{"compound": "Co at the coincidence interface between Ru(0001) and bcc Ta(110)", "system": "substituting on the most open Ru site, one solute atom per 0.76 nm², matched at 6:5 surface cells, rotated by 19.5°, Ta strained by 0.2% and -1.8%", "method": "r2SCAN meta-GGA", "remark": "not checked against measurements; an idealized interface, with no sites tried inside the Ta", "segregation energy from a substitutional site in bulk Ru (negative if bound) [eV]": -0.29}
{"compound": "Re at the Σ7 (21-30)[0001] symmetric tilt grain boundary in hcp Ru", "system": "substituting for Ru 0.8 Å from the boundary plane, one solute atom per 0.61 nm²", "method": "r2SCAN meta-GGA", "remark": "this method missed its lab check", "segregation energy from a substitutional site in bulk Ru (negative if bound) [eV]": -0.15}
{"compound": "Ti at the coincidence interface of Ru(0001) with Al-terminated α-Al2O3(0001)", "system": "one solute per 0.76 nm² of interface, lattice-matched at 3:1 surface cells with a 30° twist, mismatch strain of -1.6% and -1.6% taken up by Al2O3", "method": "RPBE", "remark": "not checked against measurements; an idealized interface, with no sites tried inside the Al2O3; the cell's two interfaces act on each other across the thin layer", "segregation energy from a substitutional site in bulk Ru (negative if bound) (most stable site) [eV]": -0.62}
{"compound": "chlorine segregated at the Ru(0001)∥Si-terminated 3C-SiC(111) coincidence interface", "system": "one solute per 0.76 nm² of interface, lattice-matched at 4:3 surface cells with a 30° twist, mismatch strain of 1.4% and 1.4% taken up by SiC", "method": "DFT (PBEsol)", "remark": "not checked against measurements; an idealized interface, with no sites tried inside the SiC", "segregation energy from a substitutional site in bulk Ru (negative if bound) (most stable site) [eV]": -1.68}
{"compound": "copper at the coincidence-site-lattice interface between ruthenium (0001) and titanium (0001)", "system": "one solute per 1.01 nm² of interface, lattice-matched at 16:13 surface cells with a 13.9° twist, mismatch strain of 2.2% and 2.2% taken up by Ti", "method": "r2SCAN meta-GGA", "remark": "not checked against measurements; an idealized interface, with no sites tried inside the Ti", "segregation energy from a substitutional site in bulk Ru (negative if bound) (most stable site) [eV]": -0.61}
{"compound": "Zn segregant at the Ti-terminated Ru(0001)/TiN(111) coincidence interface", "system": "one solute per 1.01 nm² of interface, lattice-matched at 16:13 surface cells with a 13.9° twist, mismatch strain of 0.3% and 0.3% taken up by TiN", "method": "RPBE", "remark": "not checked against measurements; an idealized interface, with no sites tried inside the TiN", "segregation energy from a substitutional site in bulk Ru (negative if bound) (most stable site) [eV]": -0.51}
{"compound": "Ru(0001)/β-Si3N4(0001) CSL heterointerface containing Mg", "system": "substituting for Ru on the interface plane, one solute atom per 1.58 nm², matched at 25:3 surface cells, rotated by 30°, Si3N4 strained by 2.6% and 2.6%", "method": "r2SCAN meta-GGA", "remark": "not checked against measurements; an idealized interface, with no sites tried inside the Si3N4", "segregation energy from a substitutional site in bulk Ru (negative if bound) [eV]": -1.97}
{"compound": "W at the coincidence boundary between Ru (0001) and WC-prototype TaN (0001) terminated by N", "system": "substitutional on Ru (1.0 Å from the interface plane, one solute per 1.01 nm²), 16:13 commensurate cells, misorientation 13.9°, TaN strains 2.2% and 2.2%", "method": "r2SCAN meta-GGA", "remark": "not checked against measurements; an idealized interface, with no sites tried inside the TaN", "segregation energy from a substitutional site in bulk Ru (negative if bound) [eV]": -0.30}